Calculated properties

Q: What does r2SCAN give for U2Mo3Si4 (P21/c)?
A: The volume is 16.9 Å3/atom.

Q: What does r2SCAN give for Co12Y2Si7 (P-6)?
A: The volume is 12.3 Å3/atom.

Q: What does r2SCAN give for KBa2BiO5 (Immm)?
A: The volume is 18.8 Å3/atom.

Task: estimate the r2SCAN+rVV10 result for PuSr2KCl8 (P2/m).
Answer: volume 31.6 Å3/atom

Task: estimate the r2SCAN result for Ga9Ni2Ca (P6/mmm).
Answer: volume 17.1 Å3/atom

Q: What does r2SCAN+U give for NpRbCs2Cl6 (P21/c)?
A: The volume is 38.2 Å3/atom.

Task: estimate the r2SCAN+U result for Zr3MnRb2O8 (R3m).
Answer: volume 17.7 Å3/atom

Q: What does r2SCAN give for Y4Pd15Bi (P4/mmm)?
A: The volume is 17.2 Å3/atom.